DFT results

- 180° DW on (110) in tetragonal KNbO$_3$, at -1% biaxial strain across the polar axis: r2SCAN+rVV10 avg. K bond length, mid-domain 2.826 Å, avg. Nb bond length, mid-domain 2.003 Å, mean bond distance around K atoms at the domain wall 2.825 Å, mean bond distance around Nb atoms at the domain wall 2.003 Å, mean potassium bond length at the transition state of the moving domain wall 2.826 Å, mean niobium bond length at the transition state of the moving domain wall 2.001 Å